Pb2ZrVO6 [I4mm] / r2SCAN+U / largest local moment 0.73 μB / magnetization 0.00 T / E(lowest non-FM order) − E(FM) -6.3 meV per magnetic atom